First-principles data

Task: estimate the r2SCAN result for Cu6MgO8 (Fm-3m).
Answer: mass per unit volume 4.86 g cm⁻³, ΔE vs. competing phases 16 meV atom⁻¹, cohesion energy 4.19 eV/atom and electronic DOS g(EF) 0.17 per eV per atom